First-principles data

| crystal | theory | remark | 0 K thermochemical limit for the reaction [eV] |
|---|---|---|---|
| electron-induced loss of a singly charged oxygen cation from gas-phase CoOCl2 leaving neutral CoCl2 and 2 free electrons | CCSD(T)//ωB97X-D3(BJ) | not checked against measurements; a large triples correction | 15.51 |
| dissociative electron capture by gaseous CFClI to give CClI + F⁻ | CCSD(T)//ωB97X-D3(BJ) | not checked against measurements | 0.81 |
| dissociative electron capture by gaseous Si(GeH3)Cl3 to give Si(GeH3)Cl2 + Cl⁻ | B2GP-PLYP-D3(BJ)//ωB97X-D3(BJ) | not checked against measurements | 1.02 |
| gas-phase ion-pair formation e⁻ + TaCl5(PMe3) → TaCl5⁻ + PMe3⁺ + e⁻ | B2GP-PLYP-D3(BJ)//ωB97X-D3(BJ) | not checked against measurements | 6.81 |